DFT (r2SCAN) predicts that Al3 La2 Ni4 [Cmce] has an optical reflectivity R at 450 nm of 51 %, an optical reflectivity R at 550 nm of 54 %, an optical reflectivity R at 633 nm of 56 % and an optical reflectivity R at 650 nm of 56 %. r²SCAN+rVV10 gives C2H4N8O6 [P-1] a H–N nearest-neighbor distance of 1.03 Å, an O–N nearest-neighbor distance of 1.20 Å, a distance between nearest nitrogen atoms of 1.32 Å, a C–N nearest-neighbor distance of 1.33 Å and a distance between nearest carbon atoms of 1.47 Å.